one-shot HSE06 on r2SCAN+rVV10 orbitals and geometries predicts that a free-standing (001) film of 6 cation layers cut from polar orthorhombic (Pca21) HfO2 (polar axis c, with 3 H2O taken up on each face per 26 Å² cell, faces named by its polarization as cut) (remark: not checked against measurements; the film left that phase as it relaxed, and what it became depends on the search; some molecules are loosely bound and turn easily; sensitive to the arrangement of H; the k-mesh can miss a band edge) has an ionisation energy (polarization's negative face) of 5.65 eV, an electron affinity (polarization's positive face) of 1.62 eV, an electron affinity (polarization's negative face) of 0.74 eV and a theoretical band gap (counting any surface states) of 4.9 eV.